Tl2Cd3Te4 (C2/c, #15) by r2SCAN+rVV10 → D_calc 6.84 g/cm3, cohesive energy of the solid 2.49 eV/atom
Mg2HfTiO6 (R3, #146) by DFT-r2SCAN → D_calc 5.71 g/cm3, ΔE vs. competing phases 35 meV/atom, cohesive energy of the solid 6.48 eV/atom
Ca4Ir7Ge6 (Im-3m, #229) by DFT-r2SCAN → D_calc 11.11 g/cm3, ΔE vs. competing phases 62 meV/atom, cohesive energy of the solid 5.45 eV/atom, electronic density of states at the Fermi level N(E_F) 0.43 per eV per atom
NaVO(AsO4) (P21/c) by DFT-r2SCAN → D_calc 4.03 g/cm3, ΔE vs. competing phases -29 meV/atom, cohesive energy of the solid 4.92 eV/atom
GdPtSn (Pnma, #62) by DFT-r2SCAN → D_calc 11.73 g/cm3, ΔE vs. competing phases 14 meV/atom, cohesive energy of the solid 5.44 eV/atom, electronic density of states at the Fermi level N(E_F) 0.43 per eV per atom
Cs3SbS3 (R3m, #160) by DFT-r2SCAN → D_calc 3.83 g/cm3, ΔE vs. competing phases 51 meV/atom, cohesive energy of the solid 3.05 eV/atom
MnTaO3F (Cc, #9) by r2SCAN+U → D_calc 6.87 g/cm3, ΔE vs. competing phases 26 meV/atom
pyrochlore PbRuO3 by r2SCAN+rVV10 → D_calc 8.80 g/cm3, ΔE vs. competing phases 66 meV/atom, cohesive energy of the solid 4.88 eV/atom, electronic density of states at the Fermi level N(E_F) 0.37 per eV per atom